Simulation summary

When InO4ScZn [R3m] ((0001) plane strained biaxially by +1%) is calculated with PBE, the a is 3.472 angstrom, the lattice constant c is 26.64 angstrom, the ρ_calc is 5.180 g/cc, the average distance from each atom to its closest neighbor is 2.063 angstrom, the minimum distance from Zn to its nearest neighbors is 1.997 angstrom and the longest Zn bond length in the first coordination shell is 2.076 angstrom.
We ran PBE on AlGaIn2O6 [P-6m2] (uniaxial [0001] strain of +2%) and found that its energy relative to the unstrained structure is 2.696 meV/atom and its σ (uniaxial, tension positive) is 4.010 GPa.
When Cs2NaBiI6 [Fm-3m] (-0.75% biaxial strain in the (111) plane) is calculated with PET-MAD-S 1.6 (machine-learned potential), the mean atomic volume is 46.5 Å³/atom.
When ScInAl2N4 [P1] (P1 order with 56% unlike pairs) is calculated with PBE, the E_f is -1.04 eV per atom.